First-principles data

polar orthorhombic (Pca21) HfO2 with Mg on 3.12% of the cation sites and Nb on 6.25% of the cation sites (stress-free, one quasi-random Hf29Nb2MgO64 cell, uniform polarization reversal through the tetragonal structure) was studied in r2SCAN+rVV10 (remark: not checked against measurements), where its ferroelectric switching energy barrier equals 71.1 meV per formula unit, its ΔE(reversed − initial), same dopant site occupancy equals -1.0 meV per formula unit and its spontaneous polarization Ps (half the switched charge along c) equals 54.0 μC/cm². Within HSE06 on r2SCAN+rVV10 geometries, Al₀.₇₅Sc₀.₂₅N (wurtzite), Mg content 4.17% and Si content 4.17% of cation sites (unstressed, one Al₃₂Sc₁₂Si₂Mg₂N₄₈ SQS, uniform polarity inversion across the flat-layer hexagonal state) (remark: not checked against measurements) is found to have a ferroelectric switching energy barrier of 121.1 meV per formula unit. Within r2SCAN+rVV10, ZrO₂:(Ge,Ti) in the polar Pca2₁ phase, on 6.25% and 6.25% of cation sites respectively (cell relaxed to zero stress, single Zr₂₈Ge₂Ti₂O₆₄ SQS, lowest-energy polarization inversion path found with no imposed uniformity, 32 f.u.) (remark: not checked against measurements; the polar phase is strongly distorted; the path passes a structure below both polar states) is found to have a ferroelectric switching energy barrier of 0.6 meV per formula unit. Within DFT-PBEsol, HfO₂:(Sc,V) in the polar Pca2₁ phase, on 3.12% and 3.12% of cation sites respectively (unstressed, one Hf₃₀ScVO₆₄ SQS, uniform polarization inversion, SA-type oxygen displacement across the cation planes, Pbcm structure on the path) (remark: not checked against measurements) is found to have a ferroelectric switching energy barrier of 158.7 meV per formula unit, a ΔE(reversed − initial), same dopant site occupancy of -0.7 meV per formula unit and a spontaneous polarization Ps (half the switched charge along c) of 71.2 μC/cm². wurtzite GaN with In on 8.33% of the cation sites ((0001) film at +3% biaxial strain, one quasi-random Ga44In4N48 cell, lowest unconstrained path found for polarization reversal in 48 formula units) was studied in HSE06 on r2SCAN+rVV10 geometries (remark: not checked against measurements), where its ferroelectric switching energy barrier equals 97.1 meV per formula unit. Within r2SCAN+rVV10, polar orthorhombic (Pca21) Hf0.5Zr0.5O2 ((011) film at +3% biaxial strain, one quasi-random Hf16Zr16O64 cell, lowest unconstrained path found for polarization reversal in 32 formula units) (remark: not checked against measurements; the path passes a structure below both polar states) is found to have a ferroelectric switching energy barrier of 20.5 meV per formula unit. Within HSE06 on r2SCAN+rVV10 geometries, Ca-doped wurtzite ZnO with Ca on 25% of cation sites ((0001) film under -3% biaxial strain, one quasirandom Zn₃₆Ca₁₂O₄₈ supercell, lowest of the unconstrained polarization-reversal paths found, 48 f.u. reversed) (remark: not checked against measurements) is found to have a ferroelectric switching energy barrier of 46.0 meV per formula unit. polar orthorhombic (Pca21) Hf0.5Zr0.5O2 with Sr on 6.25% of the cation sites and compensating vacancies on 3.12% of the O sites ((001) film at +2% biaxial strain, one quasi-random Hf15Zr15Sr2O62 cell, lowest unconstrained path found for polarization reversal in 32 formula units) was studied in r2SCAN+rVV10 (remark: not checked against measurements; the path passes a structure below both polar states), where its ferroelectric switching energy barrier equals 29.5 meV per formula unit. Within DFT (LDA), Pca2₁ Hf₀.₅Zr₀.₅O₂ with 6.25% Tb on cation sites, compensated by vacancies on 1.56% of O sites (cell relaxed to zero stress, single Hf₁₅Zr₁₅Tb₂O₆₃ SQS, lowest-energy polarization inversion path found with no imposed uniformity, 32 f.u.) (remark: not checked against measurements) is found to have a ferroelectric switching energy barrier of 34.9 meV per formula unit. AlN (wurtzite), In content 4.17% and Gd content 4.17% of cation sites (cell relaxed to zero stress, single Al₄₄In₂Gd₂N₄₈ SQS, lowest-energy polarization inversion path found with no imposed uniformity, 48 f.u.) was studied in r2SCAN+rVV10 (remark: not checked against measurements), where its ferroelectric switching energy barrier equals 82.6 meV per formula unit. ferroelectric Pca21-phase Hf₀.₅Zr₀.₅O₂ with uncompensated V_O (1.56% of O sites) ((001) film under 0% biaxial strain, one quasirandom Hf₁₆Zr₁₆O₆₃ supercell, lowest of the unconstrained polarization-reversal paths found, 32 f.u. reversed) was studied in DFT-PBEsol (remark: not checked against measurements; a path that begins at a vacancy wasn't tried), where its ferroelectric switching energy barrier equals 32.7 meV per formula unit. AlN (wurtzite), Zn content 12.5% and Ge content 12.5% of cation sites (cell relaxed to zero stress, single Al₃₆Zn₆Ge₆N₄₈ SQS, lowest-energy polarization inversion path found with no imposed uniformity, 48 f.u.) was studied in HSE06 on r2SCAN+rVV10 geometries (remark: not checked against measurements), where its ferroelectric switching energy barrier equals 84.0 meV per formula unit. Within r2SCAN+rVV10, Pca2₁ HfO₂ with 12.5% La on cation sites, compensated by vacancies on 3.12% of O sites ((111) film under 0% biaxial strain, one quasirandom Hf₂₈La₄O₆₂ supercell, lowest of the unconstrained polarization-reversal paths found, 32 f.u. reversed) (remark: not checked against measurements) is found to have a ferroelectric switching energy barrier of 101.6 meV per formula unit. Within DFT-r2SCAN, Pca2₁ ZrO₂ with 6.25% Tm on cation sites, compensated by vacancies on 1.56% of O sites (fully relaxed, one Zr₃₀Tm₂O₆₃ SQS, uniform switching through the tetragonal P4_2/nmc structure) (remark: not checked against measurements) is found to have a ferroelectric switching energy barrier of 30.1 meV per formula unit, a ΔE(reversed − initial), same dopant site occupancy of 11.0 meV per formula unit and a spontaneous polarization Ps (half the switched charge along c) of 46.7 μC/cm². Within r2SCAN+rVV10, anion-substituted WZ Al₀.₆₇Sc₀.₃₃N ([As] = 4.17% of anions) (unstressed, one Al₃₂Sc₁₆N₄₆As₂ SQS, uniform polarity inversion across the flat-layer hexagonal state) (remark: not checked against measurements) is found to have a ferroelectric switching energy barrier of 152.7 meV per formula unit, a ΔE(reversed − initial), same dopant site occupancy of 3.2 meV per formula unit and a spontaneous polarization Ps (half the switched charge along c) of 110.1 μC/cm². Within r2SCAN+rVV10, polar orthorhombic (Pca21) ZrO2 with Zn on 6.25% of the cation sites and W on 6.25% of the cation sites (stress-free, one quasi-random Zr28Zn2W2O64 cell, uniform polarization reversal through the tetragonal structure) (remark: not checked against measurements) is found to have a ferroelectric switching energy barrier of 26.0 meV per formula unit, a ΔE(reversed − initial), same dopant site occupancy of -3.0 meV per formula unit and a spontaneous polarization Ps (half the switched charge along c) of 52.2 μC/cm². polar orthorhombic (Pca21) ZrO₂ with N on 3.12% of the anion sites and compensating vacancies on 1.56% of the O sites ((001) film, -2% biaxial strain, Zr₃₂O₆₁N₂ supercell, uniform switching with O crossing the cation planes via Pbcm) was studied in DFT-r2SCAN (remark: not checked against measurements), where its ferroelectric switching energy barrier equals 136.8 meV per formula unit, its ΔE(reversed − initial), same dopant site occupancy equals 19.3 meV per formula unit and its spontaneous polarization Ps (half the switched charge along c) equals 65.7 μC/cm². polar orthorhombic (Pca21) Hf₀.₅Zr₀.₅O₂ with N on 3.12% of the anion sites and compensating vacancies on 1.56% of the O sites ((111) film under +2% biaxial strain, one quasirandom Hf₁₆Zr₁₆O₆₁N₂ supercell, lowest of the unconstrained polarization-reversal paths found, 32 f.u. reversed) was studied in DFT-PBEsol (remark: not checked against measurements), where its ferroelectric switching energy barrier equals 29.8 meV per formula unit. Within DFT-PBEsol, ZrO₂:(Ge,Ce) in the polar Pca2₁ phase, on 3.12% and 3.12% of cation sites respectively (no applied stress, Zr₃₀GeCeO₆₄ quasirandom supercell (one configuration), homogeneous reversal via polar-spacer layer interchange) (remark: not checked against measurements) is found to have a ferroelectric switching energy barrier of 23.8 meV per formula unit, a ΔE(reversed − initial), same dopant site occupancy of 1.6 meV per formula unit and a spontaneous polarization Ps (half the switched charge along c) of 48.6 μC/cm². wurtzite Al₀.₇₅Sc₀.₂₅N co-doped with Ca on 2.08% of cation sites and O on 2.08% of anion sites (cell relaxed to zero stress, single Al₃₅Sc₁₂CaN₄₇O SQS, lowest-energy polarization inversion path found with no imposed uniformity, 48 f.u.) was studied in DFT (LDA) (remark: not checked against measurements), where its ferroelectric switching energy barrier equals 75.6 meV per formula unit. Within DFT-r2SCAN, ZrO₂:(Al,Ta) in the polar Pca2₁ phase, on 6.25% and 6.25% of cation sites respectively ((001)-oriented film at 0% epitaxial strain, biaxial, one Zr₂₈Al₂Ta₂O₆₄ special quasirandom structure, uniform switching through the Pbcm phase, oxygen ions passing through the cation planes) (remark: not checked against measurements) is found to have a ferroelectric switching energy barrier of 151.1 meV per formula unit, a ΔE(reversed − initial), same dopant site occupancy of 1.3 meV per formula unit and a spontaneous polarization Ps (half the switched charge along c) of 77.8 μC/cm². Within HSE06 on r2SCAN+rVV10 geometries, GaN (wurtzite), Mg content 25% and Sn content 25% of cation sites (unstressed, one Ga₂₄Mg₁₂Sn₁₂N₄₈ SQS, uniform polarity inversion across the flat-layer hexagonal state) (remark: not checked against measurements) is found to have a ferroelectric switching energy barrier of 292.8 meV per formula unit. Pca2₁ HfO₂ with 6.25% Ca on cation sites, compensated by vacancies on 3.12% of O sites ((001)-oriented film at 0% epitaxial strain, biaxial, one Hf₃₀Ca₂O₆₂ special quasirandom structure, uniform switching through the Pbcm phase, oxygen ions passing through the cation planes) was studied in DFT-r2SCAN (remark: not checked against measurements), where its ferroelectric switching energy barrier equals 165.9 meV per formula unit, its ΔE(reversed − initial), same dopant site occupancy equals 0.0 meV per formula unit and its spontaneous polarization Ps (half the switched charge along c) equals 65.6 μC/cm². polar orthorhombic (Pca21) Hf0.75Zr0.25O2 with Ge on 3.12% of the cation sites (stress-free, one quasi-random Hf23Zr8GeO64 cell, lowest unconstrained path found for polarization reversal in 32 formula units) was studied in DFT-r2SCAN (remark: not checked against measurements), where its ferroelectric switching energy barrier equals 38.9 meV per formula unit. GaN (wurtzite), Mg content 12.5% and Ge content 12.5% of cation sites (unstressed, one Ga₃₆Mg₆Ge₆N₄₈ SQS, uniform polarity inversion across the flat-layer hexagonal state) was studied in r2SCAN+rVV10 (remark: not checked against measurements), where its ferroelectric switching energy barrier equals 414.3 meV per formula unit, its ΔE(reversed − initial), same dopant site occupancy equals 0.0 meV per formula unit and its spontaneous polarization Ps (half the switched charge along c) equals 132.6 μC/cm². wurtzite GaN with Li on 4.17% of the cation sites and Nb on 4.17% of the cation sites (stress-free, one quasi-random Ga44Li2Nb2N48 cell, lowest unconstrained path found for polarization reversal in 48 formula units) was studied in DFT-r2SCAN (remark: not checked against measurements), where its ferroelectric switching energy barrier equals 106.0 meV per formula unit. Within HSE06 on r2SCAN+rVV10 geometries, w-Al₀.₇₅Sc₀.₂₅N with 6.25% O on the anion sublattice and 2.08% compensating vacancies on the cation sublattice (+2% biaxially strained (0001) film, disorder represented by a single Al₃₅Sc₁₂N₄₅O₃ SQS, concerted polarization flip through the flat-layered hexagonal structure) (remark: not checked against measurements) is found to have a ferroelectric switching energy barrier of 164.1 meV per formula unit. Within r2SCAN+rVV10, AlN (wurtzite), Zn content 8.33% and Ti content 8.33% of cation sites ((0001) film under -1% biaxial strain, one quasirandom Al₄₀Zn₄Ti₄N₄₈ supercell, lowest of the unconstrained polarization-reversal paths found, 48 f.u. reversed) (remark: not checked against measurements) is found to have a ferroelectric switching energy barrier of 87.7 meV per formula unit. Within DFT-PBEsol, Pca2₁ ZrO₂ with 6.25% Eu on cation sites, compensated by vacancies on 1.56% of O sites (fully relaxed, one Zr₃₀Eu₂O₆₃ SQS, uniform switching through the tetragonal P4_2/nmc structure) (remark: not checked against measurements) is found to have a ferroelectric switching energy barrier of 29.0 meV per formula unit, a ΔE(reversed − initial), same dopant site occupancy of 15.8 meV per formula unit and a spontaneous polarization Ps (half the switched charge along c) of 48.3 μC/cm². Within HSE06 on r2SCAN+rVV10 geometries, polar orthorhombic (Pca21) HfO2 with Tb on 6.25% of the cation sites and compensating vacancies on 1.56% of the O sites (stress-free, one quasi-random Hf30Tb2O63 cell, uniform polarization reversal through the tetragonal structure) (remark: not checked against measurements; the tetragonal structure is distorted) is found to have a ferroelectric switching energy barrier of 63.0 meV per formula unit. Pca2₁ HfO₂ with 12.5% Sc on cation sites, compensated by vacancies on 3.12% of O sites ((111)-oriented film at +2% epitaxial strain, biaxial, one Hf₂₈Sc₄O₆₂ special quasirandom structure, uniform switching through the Pbcm phase, oxygen ions passing through the cation planes) was studied in DFT (LDA) (remark: not checked against measurements), where its ferroelectric switching energy barrier equals 161.4 meV per formula unit, its ΔE(reversed − initial), same dopant site occupancy equals 1.8 meV per formula unit and its spontaneous polarization Ps (half the switched charge along c) equals 67.3 μC/cm². Al₀.₆₇Sc₀.₃₃N (wurtzite), Mg content 2.08% and Si content 2.08% of cation sites (unstressed, one Al₃₀Sc₁₆SiMgN₄₈ SQS, uniform polarity inversion across the flat-layer hexagonal state) was studied in DFT-PBEsol (remark: not checked against measurements), where its ferroelectric switching energy barrier equals 55.5 meV per formula unit, its ΔE(reversed − initial), same dopant site occupancy equals 5.9 meV per formula unit and its spontaneous polarization Ps (half the switched charge along c) equals 109.1 μC/cm².